Relaxed structures from a DFT study of CoCp(CO)2 adsorbed on Si(100)-(2×1), with one NH2 and one H on each dimer, and every NH2 on the same side of the row

They can include metastable forms and reference structures, such as a clean host or a free molecule. Learned potentials proposed many of the starting structures, and made any amorphous part.

A slab (C7CoH33N4O2Si56), relaxed in r2SCAN+rVV10 with the first 32 atoms held:
103
Lattice="10.8715 0 0 0 10.8715 0 0 0 32" pbc="T T F"
H 0.806 0.806 5.006
H 6.239 0.804 5
H 1.912 1.912 5.006
H 7.35 1.914 5
H 3.524 3.524 5.006
H 8.957 3.522 5
H 4.63 4.63 5.006
H 10.068 4.632 5
H 0.804 6.239 5
H 6.242 6.242 5.006
H 7.348 7.348 5.006
H 1.914 7.35 5
H 3.522 8.957 5
H 8.959 8.959 5.006
H 4.632 10.068 5
H 10.066 10.066 5.006
Si 0 0 5.928
Si 5.436 0 5.928
Si 2.718 2.718 5.928
Si 8.154 2.718 5.928
Si 0 5.436 5.928
Si 5.436 5.436 5.928
Si 2.718 8.154 5.928
Si 8.154 8.154 5.928
Si 4.077 1.359 7.287
Si 9.513 1.359 7.287
Si 1.359 4.077 7.287
Si 6.795 4.077 7.287
Si 4.077 6.795 7.287
Si 9.513 6.795 7.287
Si 1.359 9.513 7.287
Si 6.795 9.513 7.287
Si 8.131 0.024 8.641
Si 5.455 2.696 8.643
Si 10.85 2.741 8.645
Si 8.178 5.415 8.646
Si 2.694 5.459 8.642
Si 0.021 8.129 8.643
Si 5.415 8.176 8.644
Si 2.742 10.851 8.645
Si 1.363 1.364 9.923
Si 4.072 4.078 9.92
Si 6.796 6.796 9.923
Si 9.507 9.508 9.916
Si 6.796 1.36 10.077
Si 9.518 4.081 10.086
Si 1.355 6.79 10.081
Si 4.079 9.512 10.082
Si 2.715 2.728 11.249
Si 5.442 5.427 11.234
Si 8.155 8.154 11.247
Si 0.008 10.858 11.224
Si 8.157 2.716 11.475
Si 0.01 5.43 11.496
Si 2.724 8.139 11.471
Si 5.449 10.866 11.478
Si 9.598 1.281 12.7
Si 4.015 1.431 12.709
Si 6.734 4.15 12.728
Si 4.165 6.722 12.717
Si 9.439 6.862 12.732
Si 6.884 9.452 12.744
Si 1.297 9.575 12.711
Si 1.444 4.012 12.765
Si 2.21 0.516 13.895
Si 4.943 3.214 13.937
Si 7.64 5.949 13.95
Si 10.37 8.66 13.933
Si 0.479 2.218 13.959
Si 3.261 4.945 13.986
Si 5.94 7.67 13.966
Si 8.686 10.392 13.973
H 2.612 0.133 15.282
H 5.32 2.833 15.337
H 8.01 5.574 15.349
H 10.751 8.283 15.334
N 10.755 2.639 15.533
N 8.42 0.047 15.62
N 5.558 8.132 15.606
H 7.827 0.863 15.726
N 3.013 5.422 15.653
H 5.131 9.042 15.732
H 2.242 6.051 15.835
H 10.165 1.949 15.983
H 5.012 7.44 16.108
H 0.518 3.056 16.199
H 2.613 8.568 16.221
H 2.99 4.669 16.33
H 8.081 10.211 16.262
H 0.708 10.256 17.077
C 2.466 8.901 17.237
O 2.807 2.481 17.376
C 3.018 1.384 17.662
C 1.467 9.792 17.69
O 6.163 0.146 17.969
C 5.024 10.851 18.013
Co 3.327 10.621 18.067
H 4.165 7.962 18.347
C 3.286 8.589 18.361
C 1.634 9.986 19.109
C 2.746 9.233 19.526
H 1.021 10.62 19.73
H 3.149 9.178 20.523

A slab (C7CoH33N4O2Si56), relaxed in r2SCAN+rVV10 with the first 32 atoms held:
103
Lattice="10.8715 0 0 0 10.8715 0 0 0 32" pbc="T T F"
H 0.806 0.806 5.006
H 6.239 0.804 5
H 1.912 1.912 5.006
H 7.35 1.914 5
H 3.524 3.524 5.006
H 8.957 3.522 5
H 4.63 4.63 5.006
H 10.068 4.632 5
H 0.804 6.239 5
H 6.242 6.242 5.006
H 7.348 7.348 5.006
H 1.914 7.35 5
H 3.522 8.957 5
H 8.959 8.959 5.006
H 4.632 10.068 5
H 10.066 10.066 5.006
Si 0 0 5.928
Si 5.436 0 5.928
Si 2.718 2.718 5.928
Si 8.154 2.718 5.928
Si 0 5.436 5.928
Si 5.436 5.436 5.928
Si 2.718 8.154 5.928
Si 8.154 8.154 5.928
Si 4.077 1.359 7.287
Si 9.513 1.359 7.287
Si 1.359 4.077 7.287
Si 6.795 4.077 7.287
Si 4.077 6.795 7.287
Si 9.513 6.795 7.287
Si 1.359 9.513 7.287
Si 6.795 9.513 7.287
Si 8.131 0.023 8.642
Si 5.459 2.701 8.645
Si 10.848 2.742 8.641
Si 8.171 5.414 8.645
Si 2.696 5.46 8.646
Si 0.027 8.133 8.644
Si 5.411 8.177 8.643
Si 2.738 10.846 8.643
Si 1.352 1.353 9.915
Si 4.082 4.087 9.927
Si 6.788 6.795 9.923
Si 9.518 9.517 9.918
Si 6.797 1.361 10.078
Si 9.512 4.077 10.078
Si 1.366 6.8 10.085
Si 4.069 9.505 10.083
Si 10.866 0.005 11.249
Si 2.727 2.701 11.218
Si 8.171 8.141 11.225
Si 5.432 5.449 11.263
Si 8.166 2.709 11.477
Si 0.005 5.436 11.472
Si 2.722 8.148 11.505
Si 5.438 10.862 11.464
Si 4.01 1.419 12.71
Si 1.444 3.996 12.689
Si 6.737 4.143 12.71
Si 9.445 6.859 12.729
Si 6.876 9.43 12.691
Si 1.277 9.585 12.734
Si 9.587 1.289 12.753
Si 4.15 6.727 12.785
Si 2.21 0.508 13.934
Si 4.932 3.224 13.894
Si 7.645 5.937 13.931
Si 0.528 2.239 13.96
Si 3.192 4.918 13.967
Si 5.956 7.685 13.977
Si 10.354 8.661 13.95
Si 8.63 10.355 13.961
H 2.567 0.136 15.339
H 5.33 2.82 15.277
H 8.036 5.557 15.329
H 10.719 8.299 15.356
N 2.574 5.307 15.539
N 0.279 2.79 15.609
N 5.587 8.325 15.553
N 8.077 10.647 15.607
H 7.417 0.541 15.704
H 10.487 3.551 15.709
H 1.951 4.618 15.947
H 6.326 8.913 15.928
H 3.197 5.687 16.238
H 4.927 0.226 16.319
H 0.03 2.083 16.289
H 5.273 7.677 16.263
H 8.807 10.784 16.295
H 3.205 2.172 17.013
C 4.824 0.674 17.296
O 5.539 5.126 17.339
C 5.674 4.018 17.624
C 3.912 1.681 17.668
O 8.698 2.405 17.796
C 7.548 2.392 17.892
Co 5.843 2.36 18.03
C 5.603 0.366 18.453
H 6.414 10.526 18.488
C 4.09 1.963 19.073
C 5.117 1.135 19.563
H 3.537 2.697 19.638
H 5.501 1.112 20.569
